Calculated properties

At the rev-vdW-DF2 level, TiBr4/C54-TiSi2(111) (Si termination, CH3 precoverage 8.8 nm⁻²) (1.36 nm² cell) (remark: the surface itself rearranges; may include a further rebuilding of the surface) shows a longest Ti-Br bond length within the adsorbate of 2.37 Å.